At the DFT-r2SCAN level, Sc5Sn2Bi (I4/mcm) shows a plasma frequency ω_p of 2.07 eV, an rms electron group velocity at E_F of 2.21 ×10⁵ m/s, a ρλ of 28.1 ×10⁻¹⁶ Ω m², a minimum plasma energy ħω_p of 1.70 eV, a maximum Drude plasma frequency of 2.23 eV and a ρ_0λ along the best axis of 25.6 ×10⁻¹⁶ Ω m². At the DFT-r2SCAN level, FeCu3 (P-6m2) shows a plasma frequency ω_p of 7.09 eV, an rms electron group velocity at E_F of 7.34 ×10⁵ m/s, a ρλ of 8.35 ×10⁻¹⁶ Ω m², a minimum plasma energy ħω_p of 6.66 eV, a maximum Drude plasma frequency of 7.30 eV and a ρ_0λ along the best axis of 7.55 ×10⁻¹⁶ Ω m². At the DFT-r2SCAN level, Sr4PtAu3 (Pmm2) shows a plasma frequency ω_p of 3.81 eV, an rms electron group velocity at E_F of 5.83 ×10⁵ m/s, a ρλ of 21.4 ×10⁻¹⁶ Ω m², a minimum plasma energy ħω_p of 2.86 eV, a maximum Drude plasma frequency of 4.72 eV and a ρ_0λ along the best axis of 14.5 ×10⁻¹⁶ Ω m². According to DFT-r2SCAN, Sr3Ga8Al3 (Immm) has a plasma frequency ω_p of 4.27 eV, an rms electron group velocity at E_F of 6.58 ×10⁵ m/s, a ρλ of 19.4 ×10⁻¹⁶ Ω m², a minimum plasma energy ħω_p of 3.43 eV, a maximum Drude plasma frequency of 4.85 eV and a ρ_0λ along the best axis of 17.0 ×10⁻¹⁶ Ω m². According to DFT-r2SCAN, Ca2MgRuO6 (P21/c) has a plasma frequency ω_p of 0.99 eV, an rms electron group velocity at E_F of 0.98 ×10⁵ m/s, a ρλ of 55.8 ×10⁻¹⁶ Ω m², a minimum plasma energy ħω_p of 0.88 eV, a maximum Drude plasma frequency of 1.10 eV and a ρ_0λ along the best axis of 48.0 ×10⁻¹⁶ Ω m². At the r2SCAN+U+rVV10 level, K2CoBr6 (R-3m) shows a plasma frequency ω_p of 1.59 eV, an rms electron group velocity at E_F of 2.37 ×10⁵ m/s, a ρλ of 50.5 ×10⁻¹⁶ Ω m², a minimum plasma energy ħω_p of 1.58 eV, a maximum Drude plasma frequency of 1.60 eV and a ρ_0λ along the best axis of 50.0 ×10⁻¹⁶ Ω m². At the r2SCAN+rVV10 level, Ba2U3S8 (C2/m) shows a plasma frequency ω_p of 0.39 eV, an rms electron group velocity at E_F of 0.85 ×10⁵ m/s, a ρλ of 308 ×10⁻¹⁶ Ω m², a minimum plasma energy ħω_p of 0.04 eV, a maximum Drude plasma frequency of 0.60 eV and a ρ_0λ along the best axis of 140 ×10⁻¹⁶ Ω m². At the DFT-r2SCAN level, Hf3MnRu2 (P4/mmm) shows a plasma frequency ω_p of 3.21 eV, an rms electron group velocity at E_F of 4.37 ×10⁵ m/s, a ρλ of 22.2 ×10⁻¹⁶ Ω m², a minimum plasma energy ħω_p of 1.82 eV, a maximum Drude plasma frequency of 3.72 eV and a ρ_0λ along the best axis of 16.4 ×10⁻¹⁶ Ω m². At the DFT-r2SCAN level, Mg2CoGa (P63/mmc) shows a plasma frequency ω_p of 2.83 eV, an rms electron group velocity at E_F of 3.27 ×10⁵ m/s, a ρλ of 22.2 ×10⁻¹⁶ Ω m², a minimum plasma energy ħω_p of 1.82 eV, a maximum Drude plasma frequency of 3.22 eV and a ρ_0λ along the best axis of 18.4 ×10⁻¹⁶ Ω m². At the DFT-r2SCAN level, AgAuSn4 (P2/m) shows a plasma frequency ω_p of 7.08 eV, an rms electron group velocity at E_F of 10.6 ×10⁵ m/s, a ρλ of 11.0 ×10⁻¹⁶ Ω m², a minimum plasma energy ħω_p of 6.61 eV, a maximum Drude plasma frequency of 7.50 eV and a ρ_0λ along the best axis of 10.1 ×10⁻¹⁶ Ω m². At the DFT-r2SCAN level, Sc4Ir2Cu3 (P-3m1) shows a plasma frequency ω_p of 3.20 eV, an rms electron group velocity at E_F of 3.56 ×10⁵ m/s, a ρλ of 18.4 ×10⁻¹⁶ Ω m², a minimum plasma energy ħω_p of 3.10 eV, a maximum Drude plasma frequency of 3.38 eV and a ρ_0λ along the best axis of 17.4 ×10⁻¹⁶ Ω m². According to DFT-r2SCAN, CaNbRh2 (P4/mmm) has a plasma frequency ω_p of 3.91 eV, an rms electron group velocity at E_F of 3.64 ×10⁵ m/s, a ρλ of 13.2 ×10⁻¹⁶ Ω m², a minimum plasma energy ħω_p of 3.29 eV, a maximum Drude plasma frequency of 4.19 eV and a ρ_0λ along the best axis of 12.3 ×10⁻¹⁶ Ω m². At the DFT-r2SCAN level, Sr2PdCu6Si (R-3m) shows a plasma frequency ω_p of 3.74 eV, an rms electron group velocity at E_F of 5.29 ×10⁵ m/s, a ρλ of 19.8 ×10⁻¹⁶ Ω m², a minimum plasma energy ħω_p of 2.69 eV, a maximum Drude plasma frequency of 4.17 eV and a ρ_0λ along the best axis of 16.3 ×10⁻¹⁶ Ω m². At the DFT-r2SCAN level, PaFe3B (Pm-3m) shows a plasma frequency ω_p of 3.55 eV, an rms electron group velocity at E_F of 4.68 ×10⁵ m/s, a ρλ of 20.1 ×10⁻¹⁶ Ω m² and a spin polarization of the current of -34 %. According to DFT-r2SCAN, Sc2Rh5Ge (Pbam) has a plasma frequency ω_p of 3.13 eV, an rms electron group velocity at E_F of 3.18 ×10⁵ m/s, a ρλ of 17.1 ×10⁻¹⁶ Ω m², a minimum plasma energy ħω_p of 2.64 eV, a maximum Drude plasma frequency of 3.37 eV and a ρ_0λ along the best axis of 13.5 ×10⁻¹⁶ Ω m². At the DFT-r2SCAN level, La12Co6Cu (Im-3) shows a plasma frequency ω_p of 1.94 eV, an rms electron group velocity at E_F of 2.09 ×10⁵ m/s, a ρλ of 30.5 ×10⁻¹⁶ Ω m² and a spin polarization of the current of 4 %. According to DFT-r2SCAN, NpFeRh2 (P4/mmm) has a plasma frequency ω_p of 4.54 eV, an rms electron group velocity at E_F of 3.41 ×10⁵ m/s, a ρλ of 9.95 ×10⁻¹⁶ Ω m², a minimum plasma energy ħω_p of 4.34 eV, a maximum Drude plasma frequency of 4.65 eV and a ρ_0λ along the best axis of 9.52 ×10⁻¹⁶ Ω m². At the DFT-r2SCAN level, Sc3MgPt2 (P4/mmm) shows a plasma frequency ω_p of 4.76 eV, an rms electron group velocity at E_F of 5.35 ×10⁵ m/s, a ρλ of 12.4 ×10⁻¹⁶ Ω m², a minimum plasma energy ħω_p of 3.12 eV, a maximum Drude plasma frequency of 5.40 eV and a ρ_0λ along the best axis of 9.86 ×10⁻¹⁶ Ω m². According to DFT-r2SCAN, BaSr2BiO6 (P21/c) has a plasma frequency ω_p of 0.62 eV, an rms electron group velocity at E_F of 1.04 ×10⁵ m/s, a ρλ of 149 ×10⁻¹⁶ Ω m², a minimum plasma energy ħω_p of 0.53 eV, a maximum Drude plasma frequency of 0.67 eV and a ρ_0λ along the best axis of 125 ×10⁻¹⁶ Ω m². According to DFT-r2SCAN, UCuGe (P-6m2) has a plasma frequency ω_p of 2.18 eV, an rms electron group velocity at E_F of 2.25 ×10⁵ m/s, a ρλ of 25.3 ×10⁻¹⁶ Ω m², a minimum plasma energy ħω_p of 1.98 eV, a maximum Drude plasma frequency of 2.27 eV and a ρ_0λ along the best axis of 22.7 ×10⁻¹⁶ Ω m². According to DFT-r2SCAN, Sc3AgZn8 (P3m1) has a plasma frequency ω_p of 2.83 eV, an rms electron group velocity at E_F of 2.93 ×10⁵ m/s, a ρλ of 19.5 ×10⁻¹⁶ Ω m², a minimum plasma energy ħω_p of 2.32 eV, a maximum Drude plasma frequency of 3.06 eV and a ρ_0λ along the best axis of 17.2 ×10⁻¹⁶ Ω m². According to DFT-r2SCAN, SrMnIrGe2 (I-4m2) has a plasma frequency ω_p of 2.13 eV, an rms electron group velocity at E_F of 3.00 ×10⁵ m/s, a ρλ of 34.9 ×10⁻¹⁶ Ω m², a minimum plasma energy ħω_p of 1.32 eV, a maximum Drude plasma frequency of 2.44 eV and a ρ_0λ along the best axis of 26.7 ×10⁻¹⁶ Ω m². According to DFT-r2SCAN, CaPdSn4 (Cmmm) has a plasma frequency ω_p of 4.88 eV, an rms electron group velocity at E_F of 7.79 ×10⁵ m/s, a ρλ of 17.2 ×10⁻¹⁶ Ω m², a minimum plasma energy ħω_p of 2.87 eV, a maximum Drude plasma frequency of 5.79 eV and a ρ_0λ along the best axis of 13.1 ×10⁻¹⁶ Ω m². According to DFT-r2SCAN, Ag3AuIn (Pnma) has a plasma frequency ω_p of 6.42 eV, an rms electron group velocity at E_F of 9.75 ×10⁵ m/s, a ρλ of 12.2 ×10⁻¹⁶ Ω m², a minimum plasma energy ħω_p of 5.27 eV, a maximum Drude plasma frequency of 7.31 eV and a ρ_0λ along the best axis of 9.83 ×10⁻¹⁶ Ω m².